We ran r2SCAN meta-GGA on Ni segregated at the Σ5 (210)[001] symmetric tilt grain boundary in fcc Ag (lowest-energy interstitial site, one solute atom per 0.75 nm²) (remark: this method missed its lab check) and found that its solute segregation energy, referenced to a substitutional site in bulk Ag (negative values favour segregation) is -0.16 eV.